Simulation summary

* TiSi₂ (titanium disilicide) (Cmcm), jump of one matrix silicon atom into an adjacent vacant silicon site, 2.38 Å jump with fractional vector 0, 0.12, 0.5, from the 4c Si site whose nearest neighbor is Si at 2.38 Å to an equivalent one: LAK + a wind-force scattering model (remark: the same calculation in r2SCAN missed its lab check; the scattering model may not suit this case; its sign is often wrong in transition metals) electromigration wind-force coefficient K, Z*_wind × ρ, with j parallel to the jump vector (negative = force in the direction of electron flow) 40 uOhm cm
* uncovered (111) face of rhodium, surface Rh atom (bonded to 9 Rh, and to Cl of the adsorbate; level with the adsorbate-free surface's top heavy atom; one of 6 alike) beside reacted InCl3 (split into ClIn (on Rh) and 2 × Cl (on Rh)), coverage 1.01 per nm²: r²SCAN ΔSCF on r²SCAN+rVV10 geometries (remark: its lab check passed, but had no case like this; other products may be lower) Rh 3d5/2 XPS peak position on a Fermi-referenced binding-energy scale calibrated with one measured line 306.90 eV, Rh 3d5/2 binding energy shift relative to the substrate peak -0.32 eV, ΔBE_initial(Rh 3d5/2) vs. substrate peak -0.37 eV, final-state contribution to the Rh 3d5/2 core-level shift relative to the substrate peak 0.05 eV
* clean Ru(0001) single-crystal surface, ordered monolayer of the alcohol C12H26O (R-OH → RO* + ½ H2, R = dodecyl): rev-vdW-DF2 (remark: this kind of calculation missed its lab check) energetically most favorable coverage on a per-molecule basis (out of 3.97, 4.54 and 5.29) 3.97 molecules/nm²
* 4-atom Rh nanocluster on a single-layer 1T-PtSe₂ nanosheet, unreacted with the surface: r²SCAN+rVV10 (remark: this method missed its lab check; rests on an intact structure that is metastable against reacting with the surface; the flat form isn't level) energy of the heaped or upright form less the flat-lying form -0.38 eV